Ti at the bcc Mo Σ3(110) twist grain boundary, segregation site: most open Mo, boundary area per solute atom = 0.84 nm² by DFT (r2SCAN) (remark: this method missed its lab check) -> E_seg vs. substitutional solute in bulk Mo (E_seg < 0: segregation favored) 0.19 eV